## L12 NiPd3
PBE results
electronic density of states near the Fermi level (within about 0.4 eV): 1.521 states/eV per atom
spin polarization near the Fermi level: -40.15 %
maximum site-projected spin moment: 0.796 μB

## YHf2Zr (space group Pmm2)
TPSS results
electronic density of states near the Fermi level (within about 0.4 eV): 0.968 states/eV per atom

## TaNbAsP (space group Imm2), Ti substituting for Nb, 20% Ti
optB88-vdW results
electronic density of states near the Fermi level (within about 0.4 eV): 0.302 states/eV per atom

## hafnium titanium molybdenum silicide HfTiMo2Si4 (space group C2/m), neutral interstitial B, 32-atom cell
AM05 results
electronic density of states near the Fermi level (within about 0.4 eV): 0.417 states/eV per atom

## rubidium copper sulfide RbCu4S3 (space group P4/mmm), neutral Cu self-interstitial, 32-atom cell
PBEsol results
remark: doubtful
electronic density of states near the Fermi level (within about 0.4 eV): 0.337 states/eV per atom

## Ge3C2 (space group Cm)
GFN1-xTB (tight binding) results
remark: doubtful: it relaxed to a cell whose proportions differ from the given one's by over 8%
electronic density of states near the Fermi level (within about 0.4 eV): 0.162 states/eV per atom

## Hf2Mn (space group Fd-3m), neutral Hf vacancy (6-fold site), 24-atom cell
PBE results
electronic density of states near the Fermi level (within about 0.4 eV): 0.974 states/eV per atom

## barium tantalum oxide BaTaO3 (space group Pm-3m)
PBE results
remark: doubtful
electronic density of states near the Fermi level (within about 0.4 eV): 0.266 states/eV per atom